B2NAs in P-4m2, no. 115 (uniaxial strain ∥ [110]: +3%) was studied in DFT (r2SCAN) (remark: doubtful: the gap is so narrow that the bands may be crossed or inverted), where its calculated bandgap energy equals 0.02 eV. Within GW (G₀W₀@PBE), 3C-SiC in F-43m, no. 216 (uniaxial strain ∥ [001]: +2%) is found to have a calculated direct gap E_g,dir of 5.572 eV. In the lab, unstrained SiC (3C, F-43m) shows a smallest direct gap of 6.0 eV (298 K).